DFT results

Q: What does GGA-PBE give for trigonal ordered PdTeSe0.5S0.5 (space group P3m1) (P3m1-type order, 38% pairs of dissimilar atoms) (remark: doubtful: it includes the strain energy of another functional's geometry)?
A: The energy relative to the P3m1 ordering with 50% unlike pairs is 9.048 meV/atom.